Sr2Mn2O4Te [Pnma]
functional: r2SCAN shifted to the HSE06 gap
refractive index in the long-wavelength limit: 2.19
clamped-ion dielectric permittivity ε(∞): 4.79
real part of the complex refractive index at 589 nm: 2.30
long-wavelength refractive-index anisotropy: 0.170
589 nm birefringence: 0.253
absorption threshold for vertical transitions at α = 1 μm⁻¹: 3.38 eV

Na3TiCl6 [P21/c]
functional: r2SCAN+U shifted to the HSE06 gap
refractive index in the long-wavelength limit: 1.72
clamped-ion dielectric permittivity ε(∞): 2.96
real part of the complex refractive index at 589 nm: 1.76
long-wavelength refractive-index anisotropy: 0.017
589 nm birefringence: 0.022
Abbe no.: 26

RbNdTe2 [R-3m]
functional: r2SCAN+rVV10 shifted to the HSE06 gap
refractive index in the long-wavelength limit: 2.47
clamped-ion dielectric permittivity ε(∞): 6.12
real part of the complex refractive index at 589 nm: 2.79
long-wavelength refractive-index anisotropy: 0.165
589 nm birefringence: 0.306
absorption threshold for vertical transitions at α = 1 μm⁻¹: 2.69 eV

NaAcW2O8 [I-4]
functional: r2SCAN shifted to the HSE06 gap
refractive index in the long-wavelength limit: 1.93
clamped-ion dielectric permittivity ε(∞): 3.73
real part of the complex refractive index at 589 nm: 1.97
long-wavelength refractive-index anisotropy: 0.033
589 nm birefringence: 0.035
Abbe no.: 39

K2Li3FeO4 [P21/c]
functional: r2SCAN+U shifted to the HSE06 gap
refractive index in the long-wavelength limit: 1.72
clamped-ion dielectric permittivity ε(∞): 2.97
real part of the complex refractive index at 589 nm: 1.75
long-wavelength refractive-index anisotropy: 0.014
589 nm birefringence: 0.016
Abbe no.: 33

Tl4SrU3O12 [Im-3m]
functional: r2SCAN shifted to the HSE06 gap
refractive index in the long-wavelength limit: 2.23
clamped-ion dielectric permittivity ε(∞): 4.96
real part of the complex refractive index at 589 nm: 2.31
Abbe no.: 19
absorption threshold for vertical transitions at α = 1 μm⁻¹: 3.59 eV
calculated energy difference ΔE (absorption onset minus band gap): 0.33 eV

Na2TlNbS4 [Fmm2]
functional: r2SCAN+rVV10 shifted to the HSE06 gap
refractive index in the long-wavelength limit: 2.49
clamped-ion dielectric permittivity ε(∞): 6.18
real part of the complex refractive index at 589 nm: 2.75
long-wavelength refractive-index anisotropy: 0.034
589 nm birefringence: 0.066
Abbe no.: 5.5

Y2Cu2O2SeS [P4mm]
functional: r2SCAN shifted to the HSE06 gap
refractive index in the long-wavelength limit: 2.53
clamped-ion dielectric permittivity ε(∞): 6.42
real part of the complex refractive index at 589 nm: 2.69
long-wavelength refractive-index anisotropy: 0.102
589 nm birefringence: 0.151
absorption threshold for vertical transitions at α = 1 μm⁻¹: 2.60 eV

C10H8MnN6O4S2 [P-1]
functional: r2SCAN+rVV10 shifted to the HSE06 gap
refractive index in the long-wavelength limit: 2.08
clamped-ion dielectric permittivity ε(∞): 4.31
real part of the complex refractive index at 589 nm: 2.92
long-wavelength refractive-index anisotropy: 0.595
589 nm birefringence: 2.015
absorption threshold for vertical transitions at α = 1 μm⁻¹: 2.09 eV

Ba4GeP4 [P-43n]
functional: r2SCAN+rVV10 shifted to the HSE06 gap
refractive index in the long-wavelength limit: 2.83
clamped-ion dielectric permittivity ε(∞): 7.99
real part of the complex refractive index at 589 nm: 3.51
absorption threshold for vertical transitions at α = 1 μm⁻¹: 1.71 eV
calculated energy difference ΔE (absorption onset minus band gap): 0.04 eV
absorption threshold for vertical transitions at α = 10 μm⁻¹: 2.04 eV

AgNO3 [R3c]
functional: r2SCAN shifted to the HSE06 gap
refractive index in the long-wavelength limit: 1.85
clamped-ion dielectric permittivity ε(∞): 3.43
real part of the complex refractive index at 589 nm: 1.91
long-wavelength refractive-index anisotropy: 0.363
589 nm birefringence: 0.407
Abbe no.: 20
experiment: AgNO3 (Pbca): refractive index 1.729 (at 589 nm)

ZnFeGeO4 [P4122]
functional: r2SCAN+U shifted to the HSE06 gap
refractive index in the long-wavelength limit: 1.96
clamped-ion dielectric permittivity ε(∞): 3.83
real part of the complex refractive index at 589 nm: 2.00
long-wavelength refractive-index anisotropy: 0.007
589 nm birefringence: 0.006
absorption threshold for vertical transitions at α = 1 μm⁻¹: 3.52 eV

Cs2RbNpF8 [I-4m2]
functional: r2SCAN shifted to the HSE06 gap
refractive index in the long-wavelength limit: 1.51
clamped-ion dielectric permittivity ε(∞): 2.29
real part of the complex refractive index at 589 nm: 1.53
long-wavelength refractive-index anisotropy: 0.006
589 nm birefringence: 0.006
Abbe no.: 51

Ag3PS4 [Pmn21]
functional: r2SCAN shifted to the HSE06 gap
refractive index in the long-wavelength limit: 2.48
clamped-ion dielectric permittivity ε(∞): 6.17
real part of the complex refractive index at 589 nm: 2.65
long-wavelength refractive-index anisotropy: 0.049
589 nm birefringence: 0.045
absorption threshold for vertical transitions at α = 1 μm⁻¹: 2.68 eV

Mg2VO3 [P-3m1]
functional: r2SCAN+U shifted to the HSE06 gap
refractive index in the long-wavelength limit: 1.91
clamped-ion dielectric permittivity ε(∞): 3.64
real part of the complex refractive index at 589 nm: 1.95
long-wavelength refractive-index anisotropy: 0.088
589 nm birefringence: 0.110
Abbe no.: 30

K2FeAlB2P4O16(OH)2 [P1]
functional: r2SCAN+U shifted to the HSE06 gap
refractive index in the long-wavelength limit: 1.62
clamped-ion dielectric permittivity ε(∞): 2.62
real part of the complex refractive index at 589 nm: 1.64
long-wavelength refractive-index anisotropy: 0.024
589 nm birefringence: 0.028
Abbe no.: 47